{"compound": "unsupported (111) nanosheet comprising 5 cationic layers of orthorhombic Pca21-HfO₂", "system": "polar axis c, 1×2 cell, with 3 × (F⁻ added on the positive face and O replaced by F on the negative face) per 90 Å² cell", "method": "r2SCAN+rVV10", "remark": "not checked against measurements", "mean d(M–O_4c) at the P⁻ surface [Å]": 2.17, "mean QTAIM charge of O coordinated by 4 cations at the negative-polarization surface [e]": -1.33}